Relaxed structures from a DFT study of Ag on Si's site at the Lomer edge dislocation in Si (Fd-3m)

They can include metastable forms and reference structures, such as a clean host or a free molecule. Learned potentials proposed many of the starting structures, and made any amorphous part.

The defect in the dipole's cell (AgSi559, charge -1), relaxed in r2SCAN:
560
Lattice="19.118 -19.3038 -1.9265 19.1181 19.3038 1.9234 0 0 15.3992" pbc="T T T"
Si 19.197 -17.247 -0.002
Si 21.213 -15.865 -0.002
Si 17.388 -15.839 -0.002
Si 15.895 -11.673 -0.001
Si 19.628 -11.733 -0.002
Si 23.467 -11.728 -0.002
Si 12.127 -11.552 -0.002
Si 25.448 -10.366 -0.002
Si 14.051 -10.285 -0.002
Si 17.784 -10.31 -0.001
Si 21.551 -10.338 -0.002
Si 8.273 -6.477 -0.001
Si 12.12 -6.466 -0.001
Si 15.844 -6.28 -0.001
Si 19.543 -6.172 -0.002
Si 23.405 -6.155 -0.002
Si 27.364 -6.044 -0.003
Si 31.278 -6.035 -0.003
Si 10.194 -5.239 -0.001
Si 6.49 -5.027 -0.001
Si 13.903 -5.012 -0.001
Si 17.599 -4.777 -0.002
Si 21.407 -4.782 -0.002
Si 25.314 -4.748 -0.003
Si 33.341 -4.74 -0.003
Si 29.322 -4.572 -0.003
Si 9.005 -1.244 -0.001
Si 11.388 -1.24 0
Si 5.41 -0.767 0
Si 22.823 -0.797 -0.002
Si 1.54 -0.71 0
Si 14.987 -0.737 -0.001
Si 35.906 -0.665 -0.003
Si 26.712 -0.56 -0.003
Si 18.883 -0.522 -0.001
Si 31.966 -0.542 -0.003
Si 18.849 -18.592 1.924
Si 17.578 -14.482 1.923
Si 21.392 -14.493 1.923
Si 19.529 -13.102 1.923
Si 23.393 -13.132 1.922
Si 15.826 -12.986 1.924
Si 10.194 -9.013 1.922
Si 14.057 -8.996 1.921
Si 17.787 -8.971 1.922
Si 21.553 -8.945 1.922
Si 25.45 -8.93 1.923
Si 29.315 -8.929 1.924
Si 8.257 -7.755 1.922
Si 12.126 -7.744 1.922
Si 15.901 -7.604 1.919
Si 23.473 -7.561 1.921
Si 19.631 -7.547 1.92
Si 27.384 -7.487 1.924
Si 10.198 -3.992 1.924
Si 6.585 -3.725 1.924
Si 13.818 -3.707 1.921
Si 17.434 -3.386 1.901
Si 21.249 -3.402 1.919
Si 25.213 -3.381 1.948
Si 33.468 -3.341 1.922
Si 29.326 -3.113 1.927
Si 8.507 -2.479 1.923
Si 11.887 -2.475 1.924
Si 4.987 -2.102 1.925
Si 15.412 -2.076 1.918
Si 23.151 -2.062 1.927
Si 19.256 -1.952 1.891
Si 35.573 -2.02 1.922
Si 27.086 -1.906 1.925
Si 31.574 -1.895 1.922
Si 7.934 1.896 1.925
Si 12.435 1.901 1.927
Si 3.935 2.022 1.925
Si 16.42 2.053 1.937
Si 24.082 2.055 1.898
Si 34.519 2.103 1.922
Si 27.614 2.47 1.917
Si 31.003 2.486 1.926
Si 10.185 3.112 1.925
Si 6.04 3.344 1.924
Si 22.035 3.347 1.893
Si 14.32 3.356 1.931
Si 25.672 3.693 1.918
Si 32.924 3.729 1.925
Si 29.302 3.989 1.922
Si 8.255 7.485 1.924
Si 12.127 7.485 1.925
Si 19.874 7.547 1.921
Si 16.029 7.572 1.924
Si 23.6 7.595 1.915
Si 27.375 7.739 1.92
Si 10.194 8.927 1.925
Si 14.054 8.937 1.924
Si 17.954 8.949 1.924
Si 21.719 8.969 1.922
Si 25.443 8.99 1.92
Si 29.307 9.008 1.921
Si 23.681 12.988 1.922
Si 16.113 13.135 1.924
Si 19.977 13.104 1.923
Si 18.115 14.495 1.924
Si 21.929 14.483 1.923
Si 20.144 1.994 1.981
Si 18.255 3.471 1.967
Si 19.197 -17.247 3.848
Si 21.214 -15.865 3.848
Si 17.389 -15.839 3.848
Si 15.895 -11.672 3.848
Si 19.627 -11.733 3.847
Si 23.467 -11.729 3.847
Si 12.127 -11.551 3.846
Si 25.447 -10.366 3.847
Si 14.051 -10.284 3.845
Si 17.784 -10.309 3.847
Si 21.55 -10.338 3.846
Si 8.272 -6.48 3.848
Si 12.119 -6.467 3.846
Si 15.844 -6.279 3.835
Si 19.537 -6.177 3.844
Si 23.403 -6.159 3.847
Si 31.278 -6.034 3.848
Si 10.192 -5.242 3.848
Si 6.49 -5.028 3.849
Si 13.902 -5.014 3.844
Si 17.599 -4.774 3.828
Si 21.401 -4.79 3.838
Si 33.341 -4.74 3.848
Si 29.322 -4.575 3.85
Si 9.002 -1.246 3.849
Si 5.409 -0.767 3.85
Si 14.978 -0.755 3.849
Si 1.539 -0.71 3.85
Si 22.725 -0.675 3.829
Si 35.904 -0.665 3.847
Si 26.67 -0.549 3.844
Si 31.962 -0.541 3.847
Si 7.543 0.543 3.849
Si 12.838 0.548 3.849
Si 3.602 0.667 3.85
Si 16.783 0.68 3.846
Si 24.529 0.759 3.842
Si 34.096 0.769 3.847
Si 28.121 1.245 3.846
Si 30.503 1.247 3.847
Si 6.166 4.743 3.849
Si 21.905 4.761 3.816
Si 25.597 5.007 3.838
Si 33.017 5.03 3.849
Si 29.308 5.239 3.845
Si 8.227 6.038 3.85
Si 19.971 6.178 3.847
Si 23.655 6.274 3.835
Si 27.379 6.462 3.844
Si 31.229 6.475 3.846
Si 17.955 10.342 3.848
Si 21.723 10.31 3.845
Si 25.452 10.281 3.843
Si 14.056 10.372 3.849
Si 16.039 11.732 3.849
Si 19.88 11.735 3.848
Si 23.611 11.673 3.846
Si 12.133 11.823 3.849
Si 22.119 15.84 3.848
Si 18.294 15.867 3.848
Si 20.311 17.249 3.848
Si 27.369 -6.052 3.859
Si 25.32 -4.764 3.863
Si 11.384 -1.244 3.85
Si 18.857 -0.695 3.862
Si 20.655 0.741 3.887
Si 10.187 4.575 3.85
Si 14.204 4.751 3.855
Si 18.073 4.837 3.87
Si 12.147 6.041 3.853
Si 16.086 6.191 3.864
Si 18.849 -18.592 5.773
Si 17.578 -14.481 5.773
Si 21.392 -14.493 5.773
Si 19.529 -13.101 5.773
Si 23.393 -13.132 5.772
Si 15.826 -12.985 5.773
Si 10.193 -9.014 5.773
Si 14.057 -8.995 5.768
Si 17.785 -8.972 5.771
Si 21.551 -8.947 5.771
Si 25.449 -8.932 5.773
Si 29.316 -8.93 5.777
Si 8.255 -7.758 5.773
Si 12.125 -7.744 5.771
Si 15.901 -7.602 5.763
Si 23.47 -7.563 5.771
Si 19.629 -7.549 5.769
Si 27.385 -7.492 5.779
Si 10.191 -3.996 5.774
Si 6.582 -3.726 5.774
Si 13.806 -3.718 5.773
Si 17.39 -3.452 5.773
Si 21.219 -3.431 5.771
Si 25.168 -3.345 5.77
Si 33.464 -3.341 5.772
Si 29.314 -3.11 5.773
Si 8.503 -2.48 5.774
Si 11.88 -2.481 5.774
Si 4.985 -2.102 5.774
Si 15.401 -2.093 5.772
Si 19.199 -2.05 5.776
Si 23.059 -2.015 5.764
Si 35.57 -2.02 5.772
Si 27.06 -1.894 5.772
Si 31.569 -1.893 5.772
Si 7.936 1.895 5.774
Si 12.445 1.897 5.775
Si 3.935 2.022 5.774
Si 16.446 2.026 5.775
Si 20.3 2.049 5.802
Si 24.101 2.091 5.769
Si 34.52 2.103 5.772
Si 27.623 2.48 5.771
Si 31.001 2.481 5.772
Si 10.19 3.111 5.774
Si 6.041 3.343 5.774
Si 14.339 3.346 5.774
Si 18.284 3.444 5.777
Si 22.11 3.451 5.772
Si 25.695 3.718 5.771
Si 32.923 3.726 5.772
Si 29.312 3.995 5.772
Si 8.254 7.486 5.774
Si 12.126 7.487 5.777
Si 16.021 7.587 5.782
Si 19.879 7.552 5.77
Si 23.603 7.601 5.761
Si 27.376 7.74 5.769
Si 10.193 8.928 5.776
Si 14.048 8.947 5.78
Si 17.955 8.952 5.773
Si 21.722 8.975 5.771
Si 25.446 8.994 5.767
Si 29.307 9.009 5.77
Si 23.681 12.987 5.772
Si 16.114 13.135 5.774
Si 19.978 13.103 5.773
Si 18.115 14.495 5.773
Si 21.929 14.482 5.773
Si 19.197 -17.247 7.698
Si 21.214 -15.864 7.697
Si 17.389 -15.838 7.698
Si 15.895 -11.67 7.698
Si 19.626 -11.732 7.698
Si 23.465 -11.729 7.697
Si 12.131 -11.546 7.699
Si 25.446 -10.367 7.697
Si 10.191 -10.293 7.7
Si 14.056 -10.276 7.699
Si 17.783 -10.307 7.698
Si 21.549 -10.338 7.697
Si 8.269 -6.481 7.699
Si 12.114 -6.471 7.699
Si 15.828 -6.304 7.698
Si 19.533 -6.186 7.698
Si 23.398 -6.162 7.697
Si 27.353 -6.036 7.697
Si 31.274 -6.032 7.698
Si 10.189 -5.243 7.699
Si 6.489 -5.028 7.699
Si 13.897 -5.02 7.699
Si 17.578 -4.811 7.698
Si 21.398 -4.8 7.698
Si 25.292 -4.737 7.697
Si 33.339 -4.739 7.697
Si 29.314 -4.57 7.698
Si 9.001 -1.246 7.699
Si 11.384 -1.246 7.699
Si 5.409 -0.768 7.699
Si 14.977 -0.762 7.698
Si 1.539 -0.71 7.699
Si 18.853 -0.706 7.698
Si 22.726 -0.672 7.698
Si 35.903 -0.665 7.697
Si 26.665 -0.545 7.697
Si 31.961 -0.541 7.697
Si 7.543 0.543 7.699
Si 12.84 0.545 7.699
Si 3.602 0.667 7.699
Si 16.785 0.671 7.698
Si 20.662 0.71 7.698
Si 24.529 0.765 7.698
Si 34.096 0.769 7.697
Si 28.121 1.247 7.697
Si 30.503 1.248 7.698
Si 10.19 4.573 7.699
Si 6.166 4.742 7.699
Si 14.214 4.742 7.699
Si 18.103 4.812 7.698
Si 21.928 4.811 7.698
Si 25.606 5.018 7.698
Si 33.017 5.029 7.697
Si 29.315 5.243 7.698
Si 8.229 6.037 7.699
Si 12.153 6.036 7.698
Si 16.102 6.175 7.699
Si 19.975 6.19 7.698
Si 23.677 6.305 7.698
Si 27.389 6.469 7.698
Si 31.235 6.48 7.698
Si 17.958 10.343 7.699
Si 21.724 10.311 7.698
Si 25.449 10.276 7.697
Si 14.05 10.382 7.7
Si 16.04 11.733 7.699
Si 19.881 11.736 7.698
Si 23.612 11.673 7.697
Si 12.129 11.827 7.7
Si 22.117 15.84 7.698
Si 18.292 15.866 7.699
Si 20.309 17.249 7.698
Si 18.849 -18.592 9.623
Si 17.577 -14.481 9.623
Si 21.392 -14.493 9.622
Si 19.529 -13.101 9.623
Si 23.392 -13.132 9.622
Si 15.826 -12.984 9.622
Si 10.194 -9.012 9.626
Si 14.058 -8.995 9.629
Si 17.785 -8.972 9.625
Si 21.551 -8.947 9.623
Si 25.45 -8.932 9.621
Si 29.318 -8.933 9.617
Si 8.257 -7.755 9.627
Si 12.126 -7.743 9.626
Si 15.902 -7.602 9.634
Si 23.471 -7.564 9.623
Si 19.629 -7.549 9.626
Si 27.386 -7.493 9.615
Si 10.192 -3.995 9.623
Si 6.582 -3.725 9.624
Si 13.807 -3.718 9.624
Si 17.391 -3.453 9.622
Si 21.22 -3.431 9.624
Si 25.168 -3.345 9.624
Si 33.464 -3.341 9.622
Si 29.314 -3.109 9.622
Si 8.504 -2.48 9.624
Si 11.881 -2.48 9.624
Si 4.985 -2.102 9.624
Si 15.401 -2.093 9.624
Si 19.199 -2.05 9.621
Si 23.06 -2.015 9.632
Si 35.57 -2.02 9.622
Si 27.06 -1.894 9.623
Si 31.569 -1.893 9.622
Si 7.936 1.895 9.623
Si 12.445 1.897 9.623
Si 3.936 2.022 9.624
Si 16.446 2.025 9.622
Si 20.3 2.049 9.593
Si 24.102 2.091 9.627
Si 34.52 2.104 9.621
Si 27.623 2.48 9.623
Si 31.001 2.481 9.623
Si 10.19 3.111 9.623
Si 6.041 3.343 9.623
Si 14.339 3.346 9.623
Si 18.284 3.444 9.62
Si 22.111 3.451 9.625
Si 25.696 3.718 9.624
Si 32.923 3.727 9.622
Si 29.312 3.995 9.623
Si 8.254 7.484 9.623
Si 12.129 7.483 9.621
Si 16.023 7.586 9.615
Si 19.88 7.552 9.627
Si 23.604 7.601 9.634
Si 27.377 7.741 9.626
Si 10.196 8.921 9.622
Si 14.049 8.945 9.618
Si 17.956 8.951 9.624
Si 21.723 8.975 9.624
Si 25.447 8.995 9.628
Si 23.68 12.986 9.623
Si 16.112 13.136 9.624
Si 19.977 13.103 9.624
Si 18.114 14.495 9.624
Si 21.928 14.482 9.623
Si 19.197 -17.247 11.548
Si 21.213 -15.864 11.547
Si 17.388 -15.839 11.547
Si 15.895 -11.672 11.549
Si 19.627 -11.733 11.548
Si 23.467 -11.729 11.547
Si 25.448 -10.366 11.547
Si 21.55 -10.339 11.548
Si 23.403 -6.16 11.547
Si 27.37 -6.053 11.535
Si 31.28 -6.037 11.545
Si 6.49 -5.027 11.55
Si 25.321 -4.765 11.531
Si 33.341 -4.741 11.547
Si 29.323 -4.577 11.544
Si 9.002 -1.245 11.548
Si 11.384 -1.244 11.548
Si 5.409 -0.767 11.549
Si 14.978 -0.755 11.547
Si 1.539 -0.71 11.549
Si 18.857 -0.695 11.535
Si 35.904 -0.665 11.546
Si 31.962 -0.541 11.547
Si 7.543 0.544 11.549
Si 12.838 0.549 11.548
Si 3.603 0.667 11.549
Si 20.656 0.741 11.509
Si 34.096 0.769 11.546
Si 28.121 1.245 11.548
Si 30.503 1.248 11.548
Si 10.187 4.574 11.547
Si 6.165 4.742 11.548
Si 14.205 4.75 11.543
Si 18.074 4.836 11.527
Si 33.017 5.032 11.545
Si 29.31 5.241 11.549
Si 8.227 6.037 11.548
Si 12.148 6.039 11.546
Si 16.087 6.191 11.533
Si 31.231 6.479 11.547
Si 17.956 10.342 11.55
Si 14.057 10.371 11.548
Si 16.04 11.732 11.548
Si 19.88 11.735 11.549
Si 23.611 11.673 11.549
Si 12.133 11.821 11.547
Si 22.117 15.84 11.548
Si 18.292 15.867 11.548
Si 20.309 17.249 11.548
Si 12.127 -11.551 11.55
Si 14.051 -10.285 11.551
Si 17.784 -10.309 11.55
Si 8.273 -6.477 11.551
Si 12.12 -6.466 11.551
Si 15.845 -6.279 11.561
Si 19.538 -6.177 11.551
Si 10.194 -5.24 11.55
Si 13.903 -5.013 11.553
Si 17.6 -4.774 11.568
Si 21.401 -4.79 11.556
Si 22.725 -0.675 11.567
Si 26.67 -0.549 11.551
Si 16.783 0.68 11.55
Si 24.529 0.759 11.553
Si 21.906 4.761 11.58
Si 25.598 5.008 11.556
Si 19.972 6.178 11.55
Si 23.656 6.275 11.56
Si 27.381 6.463 11.55
Si 21.723 10.31 11.551
Si 25.452 10.281 11.553
Si 25.214 -3.382 13.446
Si 20.145 1.995 13.414
Si 18.256 3.47 13.43
Si 18.85 -18.592 13.473
Si 17.577 -14.482 13.473
Si 21.392 -14.493 13.472
Si 19.529 -13.102 13.473
Si 23.393 -13.132 13.472
Si 15.825 -12.987 13.473
Si 10.194 -9.012 13.474
Si 14.057 -8.996 13.475
Si 17.788 -8.971 13.475
Si 21.553 -8.945 13.473
Si 25.451 -8.931 13.472
Si 29.316 -8.93 13.471
Si 8.257 -7.755 13.474
Si 12.126 -7.744 13.474
Si 15.901 -7.604 13.478
Si 23.473 -7.561 13.473
Si 19.631 -7.547 13.475
Si 27.384 -7.488 13.47
Si 10.199 -3.991 13.474
Si 6.585 -3.724 13.474
Si 13.819 -3.706 13.476
Si 17.435 -3.386 13.495
Si 21.249 -3.402 13.475
Si 33.468 -3.341 13.472
Si 29.326 -3.114 13.467
Si 8.507 -2.479 13.474
Si 11.887 -2.474 13.475
Si 4.987 -2.101 13.474
Si 15.413 -2.076 13.478
Si 23.151 -2.063 13.468
Si 19.256 -1.952 13.506
Si 35.573 -2.02 13.471
Si 27.086 -1.907 13.468
Si 31.574 -1.895 13.471
Si 7.934 1.896 13.473
Si 12.435 1.901 13.471
Si 3.935 2.022 13.474
Si 16.42 2.053 13.46
Si 24.082 2.056 13.497
Si 34.519 2.104 13.471
Si 27.615 2.472 13.476
Si 31.003 2.487 13.469
Si 10.185 3.112 13.473
Si 6.039 3.344 13.473
Si 22.035 3.348 13.502
Si 14.321 3.355 13.467
Si 25.672 3.694 13.476
Si 32.925 3.73 13.469
Si 29.303 3.99 13.472
Si 8.255 7.485 13.473
Si 12.127 7.484 13.472
Si 19.874 7.547 13.475
Si 16.029 7.571 13.474
Si 23.6 7.595 13.48
Si 27.376 7.739 13.475
Si 10.194 8.926 13.472
Si 14.054 8.937 13.474
Si 17.954 8.948 13.473
Si 21.719 8.969 13.474
Si 25.444 8.99 13.476
Si 29.307 9.009 13.474
Si 23.681 12.988 13.473
Si 16.114 13.135 13.474
Si 19.977 13.103 13.473
Si 18.115 14.495 13.473
Si 21.929 14.483 13.473
Si 7.544 0.544 15.399
Si 12.839 0.556 15.399
Si 3.603 0.667 15.399
Si 16.775 0.731 15.398
Ag 20.916 0.748 15.397
Si 24.567 0.693 15.397
Si 34.098 0.768 15.396
Si 28.146 1.238 15.396
Si 30.52 1.257 15.397
Si 10.188 4.574 15.398
Si 6.166 4.743 15.398
Si 14.207 4.746 15.399
Si 18.097 4.795 15.398
Si 21.895 4.755 15.397
Si 25.597 5.004 15.397
Si 33.016 5.029 15.397
Si 29.308 5.237 15.397
Si 8.228 6.037 15.398
Si 12.149 6.039 15.399
Si 16.105 6.166 15.399
Si 19.967 6.173 15.398
Si 23.65 6.263 15.397
Si 27.378 6.46 15.397
Si 31.229 6.474 15.397
Si 17.955 10.341 15.398
Si 21.722 10.309 15.398
Si 25.452 10.281 15.398
Si 14.056 10.371 15.398
Si 16.04 11.731 15.398
Si 19.879 11.734 15.398
Si 23.611 11.673 15.397
Si 12.133 11.822 15.398
Si 22.119 15.84 15.398
Si 18.294 15.867 15.398
Si 20.311 17.249 15.398
